Calculated properties

Cd2ZrSiN4 (space group Pc); DFT-r2SCAN; E_form -0.79 eV atom⁻¹
MgBeCl4 (space group #63); r²SCAN+rVV10; E_form -1.92 eV atom⁻¹